First-principles data

Compound & Symmetry & Case & Functional & Result \\
\hline
Ca$_2$CeO$_4$ & No. 55 & - & a photodiode's simulation (drift-diffusion, with HSE06's gap and AMSET on r2SCAN's bands) & quantum efficiency at 266 nm 95 % \\
CsPaO3 & Pm-3m & wavelength: 266, thickness: 1000, diameter: 30, bias: 2, gap: G0W0, bands: semilocal & a photodiode's simulation (drift-diffusion, with G0W0's gap and AMSET on r2SCAN's bands) & quantum efficiency at 266 nm 0.00 %; bandwidth-efficiency product 0.00 GHz \\